The (101) surface of ScFeSi [Pnma] (ending in ScSi over Sc) was studied in r2SCAN, where its surface energy equals 1.71 J/m2.
The complex formed by an Al-for-Zr substitution and H in an interstitial position in HfZrO4 [Pc, no. 7] (an ordered alloy) was studied in r2SCAN, where its binding energy (positive if they attract) (Al_Zr(0) + H_i(+1) → Al_Zr–H_i(+1)) equals 0.36 eV, its binding energy (positive if they attract) (Al_Zr(-1) + H_i(+1) → Al_Zr–H_i(0)) equals 0.78 eV and its binding energy (positive if they attract) (Al_Zr(-1) + H_i(-1) → Al_Zr–H_i(-2)) equals -0.01 eV.
Within HSE06, a Ge-on-Y antisite defect in pyrochlore Y2Ge2O7 is found to have a transition level above valence band (+1/-1) of 3.37 eV and a transition level below conduction band (+1/-1) of 1.82 eV.
Within r2SCAN, a (210)-oriented surface of NbRuP [Pnma, no. 62] (terminated by P over Nb) is found to have a surface energy of 2.14 J/m2.